We ran r²SCAN-D4//ωB97X-D3(BJ) on the gas-phase dissociative ionization e⁻ + WF5(NEtMe) → WF4(NEtMe) + F⁺ + 2 e⁻ (remark: not checked against measurements) and found that its thermodynamic threshold (T = 0 K) is 22.37 eV.

We ran B2GP-PLYP-D3(BJ)//ωB97X-D3(BJ) on the gas-phase dissociative electron attachment e⁻ + Y(OMe) → Y + OCH3⁻ (remark: not checked against measurements; an atom's spin-orbit lowering may be too small) and found that its thermodynamic threshold (T = 0 K) is 3.77 eV.

When the gas-phase dissociative electron attachment e⁻ + InMe(NMe3) → InMe⁻ + NMe3 is calculated with r²SCAN-D4//ωB97X-D3(BJ) (remark: not checked against measurements), the thermodynamic threshold (T = 0 K) is 0.21 eV.

When electron-impact dissociative attachment of CoCl(CO)2 gas forming Co(CO)2 and Cl⁻ is calculated with r²SCAN-D4//ωB97X-D3(BJ) (remark: not checked against measurements; the double hybrid and the other functionals disagree), the thermodynamic threshold (T = 0 K) is 0.33 eV.

When the gas-phase dissociative ionization e⁻ + AlMe(SH) → Al(SH) + CH3⁺ + 2 e⁻ is calculated with r²SCAN-D4//ωB97X-D3(BJ) (remark: not checked against measurements), the thermodynamic threshold (T = 0 K) is 12.00 eV.

We ran CCSD(T)//ωB97X-D3(BJ) on the gas-phase dissociative electron attachment e⁻ + Zn(OtBu) → Zn + OtBu⁻ (remark: not checked against measurements) and found that its thermodynamic threshold (T = 0 K) is -0.40 eV.

When e + WFCl2 → Cl + WFCl+ + 2e (dissociative ionization, gas phase) is calculated with B2GP-PLYP-D3(BJ)//ωB97X-D3(BJ) (remark: not checked against measurements), the thermodynamic threshold (T = 0 K) is 12.48 eV.

When the gas-phase ion-pair formation e⁻ + BH2(SMe) → BH(SMe)⁺ + H⁻ + e⁻ is calculated with B2GP-PLYP-D3(BJ)//ωB97X-D3(BJ) (remark: not checked against measurements), the thermodynamic threshold (T = 0 K) is 10.92 eV.